compound  symmetry  method  remark  result  measured
Ga₃Ba₆O  Cmc2₁  r2SCAN  -  largest site-resolved magnetic moment 0.39 μ_B; net magnetization 0.03 T; absolute DOS spin polarization at EF 71 %; magnetic energy difference ΔE = E_other − EFM (lowest-energy other order) 27 meV per magnetic atom  -
VSiO₃  C2/c  r²SCAN+U  -  largest site-resolved magnetic moment 2.25 μ_B; net magnetization 0.00 T; magnetic energy difference ΔE = E_other − EFM (lowest-energy other order) -146 meV per magnetic atom  -
Ti₃LiO₆  C2/m  r2SCAN  the magnetic order is undecided  largest site-resolved magnetic moment 0.29 μ_B; net magnetization 0.05 T; absolute DOS spin polarization at EF 27 %; magnetic energy difference ΔE = E_other − EFM (lowest-energy other order) 1 meV per magnetic atom  -
Fe₆MnSi  Cmmm  r2SCAN  -  largest site-resolved magnetic moment 3.74 μ_B; net magnetization 1.24 T; absolute DOS spin polarization at EF 40 %; magnetic energy difference ΔE = E_other − EFM (lowest-energy other order) -19 meV per magnetic atom  -
GdTlK₂I₆  C2  r²SCAN+rVV10  the magnetic order is undecided  largest site-resolved magnetic moment 7.01 μ_B; net magnetization 0.18 T; magnetic energy difference ΔE = E_other − EFM (lowest-energy other order) 0.0 meV per magnetic atom  -
Ta₁₅K₂O₃₂  R-3  r2SCAN  -  largest site-resolved magnetic moment 0.06 μ_B; net magnetization 0.02 T; absolute DOS spin polarization at EF 99 %; magnetic energy difference ΔE = E_other − EFM (lowest-energy other order) 9 meV per magnetic atom  -
Ti5Al3N  P63/mcm  r2SCAN  -  largest site-resolved magnetic moment 0.44 μ_B; net magnetization 0.00 T; absolute DOS spin polarization at EF 0.00 %; magnetic energy difference ΔE = E_other − EFM (lowest-energy other order) -6 meV per magnetic atom  -
MnGe₂Se₄  R-3m  r2SCAN  -  largest site-resolved magnetic moment 3.85 μ_B; net magnetization 0.00 T; absolute DOS spin polarization at EF 0.00 %; magnetic energy difference ΔE = E_other − EFM (lowest-energy other order) -35 meV per magnetic atom  -
Fe₃MnLi₄O₈  C2/m  r²SCAN+U  -  largest site-resolved magnetic moment 3.98 μ_B; net magnetization 0.00 T; magnetic energy difference ΔE = E_other − EFM (lowest-energy other order) -21 meV per magnetic atom  -
RuNiLaSrO₆  Pc  r2SCAN  -  largest site-resolved magnetic moment 1.62 μ_B; net magnetization 0.00 T; magnetic energy difference ΔE = E_other − EFM (lowest-energy other order) -22 meV per magnetic atom  -
SrMnO3  Pm-3m  r²SCAN+U  -  largest site-resolved magnetic moment 2.51 μ_B; net magnetization 0.00 T; magnetic energy difference ΔE = E_other − EFM (lowest-energy other order) -75 meV per magnetic atom  ordered moment = 2.6 μB (cubic, for Mn, 77 K)
TbWFe11  Imm2  r2SCAN  4f moments left out  largest site-resolved magnetic moment 2.93 μ_B; net magnetization 1.74 T; absolute DOS spin polarization at EF 4 %; magnetic energy difference ΔE = E_other − EFM (lowest-energy other order) 63 meV per magnetic atom  -
Ga₂Ba₆O  P2₁/c  HSE06  the magnetic order is undecided  largest site-resolved magnetic moment 0.20 μ_B; net magnetization 0.06 T  -
FeLaCaSbO₆  P1  r²SCAN+U  -  largest site-resolved magnetic moment 3.43 μ_B; net magnetization 0.00 T; magnetic energy difference ΔE = E_other − EFM (lowest-energy other order) -9 meV per magnetic atom  -
Mg3ReN4  Pmn21  r2SCAN  -  largest site-resolved magnetic moment 0.37 μ_B; net magnetization 0.11 T; magnetic energy difference ΔE = E_other − EFM (lowest-energy other order) 8 meV per magnetic atom  -
In₃Co₂Zr₃  P-62m  r2SCAN  -  largest site-resolved magnetic moment 1.32 μ_B; net magnetization 0.00 T; absolute DOS spin polarization at EF 0.00 %; magnetic energy difference ΔE = E_other − EFM (lowest-energy other order) -96 meV per magnetic atom  -
ReNiBa₂O₆  Fm-3m  r2SCAN  the magnetic order is undecided  largest site-resolved magnetic moment 1.69 μ_B; absolute DOS spin polarization at EF 0.00 %  ReNiBa2O6 (six-layer hexagonal, P3m1): ordered moment = 1.6 μB (for Ni, along c, neutron powder diffraction)
Mg3TcN4  P2/c  r2SCAN  -  largest site-resolved magnetic moment 0.63 μ_B; net magnetization 0.14 T; absolute DOS spin polarization at EF 100 %; magnetic energy difference ΔE = E_other − EFM (lowest-energy other order) 16 meV per magnetic atom  -
WCu₂O₅  C2/m  r²SCAN+U  the magnetic order is undecided  largest site-resolved magnetic moment 0.71 μ_B; net magnetization 0.11 T; magnetic energy difference ΔE = E_other − EFM (lowest-energy other order) -6 meV per magnetic atom  -
Fe₂La₇Li₃O₁₆  Cm  r2SCAN  -  largest site-resolved magnetic moment 2.94 μ_B; net magnetization 0.00 T; magnetic energy difference ΔE = E_other − EFM (lowest-energy other order) -9 meV per magnetic atom  -
Y6CoBi2  Imm2  r²SCAN+rVV10  -  largest site-resolved magnetic moment 1.48 μ_B; net magnetization 0.18 T; absolute DOS spin polarization at EF 32 %; magnetic energy difference ΔE = E_other − EFM (lowest-energy other order) -19 meV per magnetic atom  -
CrHo₃C₃  Cmcm  r2SCAN  4f moments left out  largest site-resolved magnetic moment 0.05 μ_B; net magnetization 0.05 T; absolute DOS spin polarization at EF 30 %  -
TaFeMn₂O₆  R3  r²SCAN+U  -  largest site-resolved magnetic moment 4.15 μ_B; net magnetization 0.51 T; magnetic energy difference ΔE = E_other − EFM (lowest-energy other order) -114 meV per magnetic atom  -
MgGaVO4  P4122  r²SCAN+U  -  largest site-resolved magnetic moment 1.51 μ_B; net magnetization 0.00 T; magnetic energy difference ΔE = E_other − EFM (lowest-energy other order) -53 meV per magnetic atom  -